{"compound": "amorphous SiO2 with 4.1 OH per nm²", "system": "reaction O-H* + SiHMe(OEt)2 → O-SiHMe(OEt)* + EtOH (first ligand exchange), 1.45 nm² cell", "method": "r2SCAN+rVV10", "remark": "one patch of a glass that a learned potential made", "zero-point correction to the activation barrier (from the adsorbed state) [eV]": -0.08, "zero-point correction to the transition-state energy (relative to the separated reactants) [eV]": -0.04, "zero-point correction to the adsorption energy before reaction [eV]": 0.04, "zero-point correction to the reaction energy (from the separated reactants to the separated products) [eV]": 0.02}
{"compound": "gas-phase reaction Hf(MeCp)2Me(OMe) + HF → Hf(MeCp)2MeF + MeOH", "method": "ωB97M(2)//PBE0-D3(BJ)", "remark": "not checked against measurements; the reactants first form a complex; the barrier from the reactants' complex may be much higher", "activation enthalpy at 298 K (one step, from separated reactants) [kJ/mol]": -22.2}
{"compound": "CH3C(O)2CHC(CH2)O adsorbed on Rh(211)", "method": "rev-vdW-DF2", "remark": "this method missed its lab check", "formation energy (against CH4(g), H2O(g) and H2(g)) [eV]": 4.60}
{"compound": "amorphous 4:2:3 indium-gallium-zinc oxide", "system": "In atom (bonded to 6 O at 2.14 to 2.45 Å), quenched structure 4, no defects", "method": "HSE06 on r2SCAN geometries", "remark": "such values missed their lab check, which had only other elements; a learned potential made the glass; the sign means little, as η is near 1", "quadrupole coupling C_Q of ¹¹⁵In [MHz]": 240}